Computed values

[r2SCAN+U] CuNiMnO4 (space group P4122): phonon frequency with the largest IR intensity = 516 1/cm, IR intensity of the strongest mode = 1226 km/mol per formula unit, total integrated infrared absorption intensity per unit volume = 77.58 km/mol per Å³, fraction of the total IR intensity in the strongest line = 22 %, highest zone-centre vibrational wavenumber excluding the longitudinal-optical (LO) shift = 681 1/cm
[r²SCAN] aluminum orthovanadate (AlVO4) (space group P-1) (remark: with a line 91% as strong at 703 cm⁻¹): phonon frequency with the largest IR intensity = 732 1/cm